Simulation summary

Q: What does r²SCAN give for tetrataenite (NiFe) (strained +1.2% in shear between [001] and [100])?
A: The lowest ω$_{opt}$(Γ) (< 0 if imaginary) is 212.2 cm^-1.

Q: What does GGA-PBEsol give for YRuIn$_{5}$ (No. 123)?
A: The lowest ω$_{opt}$(Γ) (< 0 if imaginary) is 71.40 cm^-1, the phonon-limited basal-plane resistivity at room temperature is 16.50 micro-ohm cm, the phonon-limited resistivity along the c axis at room temperature is 19.31 micro-ohm cm, the electron-phonon coupling constant λ is 0.282 and the average distance an electron travels between collisions at room temperature is 10.07 nm.

Task: estimate the GGA-PBEsol result for Gd$_{3}$RhZn$_{2}$ (No. 123).
Answer: lowest ω$_{opt}$(Γ) (< 0 if imaginary) 48.87 cm^-1

Task: estimate the r²SCAN result for PbZrO3 (P21/m) (at 12 GPa).
Answer: lowest ω$_{opt}$(Γ) (< 0 if imaginary) 60.84 cm^-1, average electronic part of the relative permittivity 6.028 and long-wavelength index of refraction (isotropic average) 2.455
When PbZrO3 (Pbam) at ambient pressure is measured, the electronic permittivity is 4.8 and the refractive index is 2.18 (at 589 nm, middle principal value).

Q: What does SevenNet-0 (machine-learned potential) give for Ti$_{2}$CoP (No. 38)?
A: The lowest ω$_{opt}$(Γ) (< 0 if imaginary) is 129.2 cm^-1.

Q: What does PET-OMAD-S (machine-learned potential) give for TiSi5C6 (R3)?
A: The lowest ω$_{opt}$(Γ) (< 0 if imaginary) is 199.1 cm^-1.

Task: estimate the GGA-PBEsol result for Ti$_{3}$ZnAl$_{3}$Si$_{2}$ (No. 189).
Answer: lowest ω$_{opt}$(Γ) (< 0 if imaginary) 154.0 cm^-1

Q: What does HSE give for K$_{2}$InI$_{5}$ (No. 5)?
A: The lowest ω$_{opt}$(Γ) (< 0 if imaginary) is 18.79 cm^-1.